First-principles data

crystal & symmetry & case & functional & result \\
\hline
monoclinic TiSiN2O & Cc & -0.5% [001] uniaxial strain & SevenNet-0 (machine-learned potential) & E(ε) − E(0) 0.136 meV/atom; uniaxial stress σ (positive in tension) -0.597 GPa \\
cubic perovskite PbCsBr3 & - & -1.6% [111] uniaxial strain & MACE-MPA-0 (machine-learned potential) & E(ε) − E(0) 0.430 meV/atom; uniaxial stress σ (positive in tension) -0.198 GPa \\
BiSb3S6 & - & ultrathin sheet, +0.8% equibiaxial in-plane strain & DFT-LDA & E(ε) − E(0) 0.609 meV/atom; mean normal membrane stress (tension positive) 0.668 N/m \\
orthorhombic NiK2As2 & Cmcm & under biaxial strain of +1.2% in the (100) plane & PET-OMat-S+D3(BJ) (machine-learned potential) & E(ε) − E(0) 1.649 meV/atom; average in-plane stress (tensile positive) 0.853 GPa \\